DFT results

CsKC4Bi3Se [Pm] was studied in r2SCAN+rVV10, where its net magnetization equals 0.00 μB per atom.
Within r2SCANh, ZnGa₂AlGeN₅ [P1] is found to have a net magnetization of 0.00 μB per atom.
Within DFT-r2SCAN, YInHfS₄ [Cmcm] is found to have a net magnetization of 0.00 μB per atom.
Within DFT-r2SCAN, Nb₈Si₁₁As₅ [P4mm] is found to have a net magnetization of 0.00 μB per atom.
Sb₄Te₃ [R3̄m] was studied in r2SCAN+D4, where its net magnetization equals 0.00 μB per atom.
ZrIn [Cmcm] was studied in DFT-r2SCAN, where its net magnetization equals 0.00 μB per atom.
ScAsS [Pnma] was studied in r2SCANh, where its net magnetization equals 0.00 μB per atom.
Within DFT-r2SCAN, BaSrTi₂O₆ [I4mm] is found to have a net magnetization of 0.00 μB per atom.
La₄GeSe₃ [I4/mmm] was studied in DFT-r2SCAN, where its net magnetization equals 0.00 μB per atom.
Within DFT-r2SCAN, Ba₄Zr₃TiO₁₂ [P4/mmm] is found to have a net magnetization of 0.00 μB per atom.
Co5Zn2GaSi2 [P4mm] was studied in DFT-r2SCAN, where its net magnetization equals 0.00 μB per atom.
Within DFT-r2SCAN, LuTa₂C₃ [Immm] is found to have a net magnetization of 0.00 μB per atom.